DFT results

r2SCAN gives HfNiBi intermetallic (F-43m, cubic) a cell volume per atom of 20.0 Å3/atom.

PBEsol gives lead cadmium telluride (Pb3CdTe4) (Cmmm, orthorhombic) a bulk elastic modulus of 47 GPa.